Simulation summary

With LDA, we obtain for SnGeSeTe (#25) ((001) in-plane biaxial strain of +0.75%) a volume of 27.1 Å³/atom. Calculations on Ba2ScTaO6 (Pmm2) (-1% biaxial strain in the (010) plane) with PBE yield an effective mass of electrons of 0.45 mₑ.